Computed values

amorphous SiO2, reaction Si-O + H2 → Si-H + H-O of one molecule with one Si-O bond, mean over 3 typical bonds | rev-vdW-DF2 on r2SCAN+rVV10 geometries (remark: barely checked against measurements; a learned potential made the glass; probably about 0.2 eV too low, to judge by coupled cluster on molecules) | saddle-point energy (isolated molecule + pristine glass taken as zero): 2.57 eV | activation barrier ΔE‡ referenced to the molecule's most stable precursor state at the bond: 2.66 eV